DFT results

Formula  Space group  Method  Density [g/cm³]  Energy above competing phases [meV/atom]  States at Fermi level [per eV per atom]
LaPaB8  P4_2/mnm  PBEsol  7.29  25  0.37